Computed values

We ran WC on NbNi2Fe [#123] and found that its theoretical energy band gap is 0.0 eV.